1. BiAgSbI (R3m, rhombohedral): PBE+D3(BJ) theoretical density 7.774 g/cc, average distance from each atom to its closest neighbor 2.974 Å, unit cell dimension a 4.285 Å, length of lattice vector c 22.79 Å, ⟨d⟩ from the Sb site to its 6 NNs 3.013 Å
2. Cu₅MgS₆ (Cm, monoclinic): PBE theoretical density 3.979 g/cc, average distance from each atom to its closest neighbor 2.276 Å, unit cell dimension a 14.05 Å, b 3.725 Å, length of lattice vector c 8.957 Å, interaxial angle β in the conventional cell 108.0 deg